{"formula": "clean Si(001)-(2×1) surface", "case": "band of the rock of SiH3 bonded to C (mixed with the bend of SiH bonded to C and two Si; the higher in wavenumber of 2 such; one mode per cell) at the reacting site after the step SiH4(g) → SiH3* + H* (at the two atoms of one dimer (bare Si and bare C)), lateral cell size 2.4 nm²", "xc": "GGA-PBEsol", "remark": "not checked against measurements; another conformer than in r2SCAN+rVV10; the product may have lower forms; rough, from few k-points", "in-plane IR intensity per cell (x + y) [km/mol]": 360}
{"formula": "wurtzite GaN with Li on 8.33% of the cation sites and Ti on 16.7% of the cation sites", "case": "stress-free, one quasi-random Ga36Ti8Li4N48 cell", "xc": "HSE", "remark": "the same calculation in r2SCAN+rVV10 missed its lab check", "ε∞ perpendicular to c": 5.47, "optical dielectric constant along the c-axis": 5.63}
{"formula": "the reaction Ru(cymene)(tmm)* → Ru(cyclo[C(CH(CH3)2)CHCHC(CH2)CHCH])(tmm)* + H* on Ru(0001) precovered with 7.5 O per nm²", "case": "1.59 nm² cell, cymene: p-cymene, tmm: trimethylenemethane", "xc": "optB88-vdW//rev-vdW-DF2", "remark": "the same calculation in rev-vdW-DF2 missed its lab check on clean surfaces' barriers; the barrier may be too high, as the path starts above the reactants' lowest state", "reaction barrier measured from the adsorbed reactant [eV]": 0.92, "TS energy shift, covered minus clean surface, gas-referenced [eV]": 0.51}
{"formula": "bare m-HfO₂(001) surface", "case": "surface Hf atom (bonded to 4 O, and to N of the adsorbate; 0.7 Å below the adsorbate-free surface's top heavy atom) beside intact adsorbed SiMe2(NMe2)2, coverage 0.95 × 10¹⁴ cm⁻²", "xc": "PBEsol ΔSCF on r2SCAN+rVV10 geometries", "remark": "its lab check passed, but had no case like this; the surface is metastable, as it has a lower form; its calibration, in a metal, may not carry over; a bond of the surface opens; less sure for a transition metal in a compound", "binding energy Eb of the hafnium 4f7/2 level with respect to the vacuum level of the surface without adsorbates (calibrated to one measured line) [eV]": 21.90}
{"formula": "amorphous Ga-Zn oxide (Ga:Zn = 2:1)", "case": "Ga atom (bonded to 4 O; 2.52 Å from the defect) at interstitial H (charge +1; as a hydroxyl; nearest metals Zn at 2.4 Å, Ga at 2.4 Å, Ga at 2.5 Å, Zn at 2.6 Å and Ga at 2.7 Å)", "xc": "r²SCAN", "remark": "such values missed their lab check; a learned potential made the glass", "nuclear quadrupole coupling constant C_Q of ⁷¹Ga [MHz]": -11.2, "EFG asymmetry parameter η": 0.38}
{"formula": "ZrSiO₄", "sg": "#141", "case": "P-on-Si substitution adjacent to a vacant Zr site, charge 0, spin 1/2, about C1 symmetry, nucleus: O with 1 Si at 1.61 Å and 2 Zr at 2.15 to 2.28 Å, 2.75 Å from the atom with the most spin", "xc": "HSE", "remark": "this charge is never the stable one", "isotropic hyperfine interaction with the oxygen-17 nucleus [MHz]": -1.35, "uniaxial hyperfine constant b of the oxygen-17 nucleus (A∥ = a + 2b) [MHz]": -4.11, "electric quadrupole interaction constant eQV_zz/h of O-17 [MHz]": -2.77, "EFG asymmetry parameter η": 0.84, "net unpaired spin inside the atomic Voronoi polyhedron [electrons]": 0.021, "l = 1 component of the spin population in the atom's PAW sphere [electrons]": 0.019}
{"formula": "low quartz (SiO₂)", "case": "B-on-Si substitution adjacent to a S-on-O substitution, 0 charge state, S = 1/2, symmetry close to C1", "xc": "HSE", "summed spin population Σρ(B) [electrons]": 0.00, "summed spin population Σρ(O) [electrons]": 0.12, "summed spin population Σρ(S) [electrons]": 0.87, "summed spin population Σρ(Si) [electrons]": 0.01}
{"formula": "SiC", "sg": "#216", "case": "Ta on Si's site at the C core of the 30° Shockley partial, Burgers vector 1/6⟨112⟩, line along ⟨110⟩, glide plane (111), core structure: glide set, with its core atoms paired along the line, one defect per 12.3 Å of line", "xc": "dielectric-dependent r2SCAN hybrid on r2SCAN geometries", "remark": "the same calculation in r2SCAN missed its lab check in Si", "binding energy to the dislocation in charge state +1 (positive = attractive) [eV]": 0.96}